Crystal & Theory & Result \\
\hline
CHCO on the (0001) surface of cobalt & rev-vdW-DF2 & minimum adsorbate–surface C–Co distance 1.99 Å; minimum adsorbate–surface O–Co distance 2.09 Å; d(C–H) in the adsorbate 1.10 Å; intra-adsorbate C–C bond length 1.40 Å; d(C–O) in the adsorbate 1.26 Å \\
CH$_2$CNHC(ads) on CoSi(100) with Co/Si termination & rev-vdW-DF2 & minimum adsorbate–surface C–Co distance 1.85 Å; minimum adsorbate–surface C–Si distance 1.88 Å; longest intra-adsorbate C-N bond length 1.42 Å; d(N–H) in the adsorbate 1.02 Å; intra-adsorbate C–C bond length 1.41 Å; d(C–H) in the adsorbate 1.09 Å \\